Calculated properties

According to r²SCAN, Zr6ZnTe2 (P-62m) has a L* value of 78, a CIE 1976 a* coordinate of 0.00, a CIELAB yellow-blue coordinate b* of 6 and a metric chroma C*_ab of 6.